Simulation summary

trigonal GaAlAsSb (space group P3m1)
functional: HSE06@PBE
calculated band gap: 0.74 eV

FeCo2Ni (space group C2/m)
functional: SCAN
calculated band gap: 0.00 eV

tetragonal BaIn4Sn3 (space group P4/mmm)
functional: GGA-PBE
calculated band gap: 0.00 eV

tetragonal ZrPCl (space group P-4m2)
functional: GW (G0W0@PBE)
calculated band gap: 1.06 eV